Within PBEsol, monoclinic Ag5CuSn2 (Pm) (+0.5% uniaxial deformation along [100]) is found to have a longest distance from Sn to its first shell of neighbours of 3.009 Å and a mean transverse strain of -0.186 %.
Within PBE+U, LiMn3O4 (C2/m) is found to have an energy of formation of -2.05 eV per atom.
Within vdW-DF-C09, orthorhombic Ge2TiZr (Pmn21) is found to have an energy of formation of -0.75 eV per atom.
orthorhombic Ge3Si2Sn (Imm2) (-2.4% (001) biaxial strain) was studied in PBE, where its volume equals 23.6 Å³ per atom.